We ran PBEsol on HSE06 geometries on Al on C's site next to Mg on C's site in C (space group Fd-3m) (charge 0, spin 1/2, about Cs symmetry, nucleus: C with 4 C at 1.51 to 1.55 Å, 1.51 Å from the atom with the most spin, mean of 2 alike) and found that its isotropic ¹³C hyperfine coupling a is -5.60 MHz, its axial ¹³C hyperfine coupling b (A∥ = a + 2b) is 1.02 MHz and its net spin on the atom (in its Voronoi cell) is 0.004 electrons.
When a chlorine–phosphorus defect pair (Cl_C–P_Si) in 4H-SiC (4H polytype, charge -1, spin 1/2, on the hexagonal site of C and the quasi-cubic site of Si, about C1 symmetry, nucleus: C with 4 Si at 1.88 to 1.90 Å, 4.42 Å from the atom with the most spin) is calculated with DD-PBE0 on HSE06 geometries, the isotropic ¹³C hyperfine coupling a is 25.5 MHz, the axial ¹³C hyperfine coupling b (A∥ = a + 2b) is 1.47 MHz and the net spin on the atom (in its Voronoi cell) is 0.016 electrons.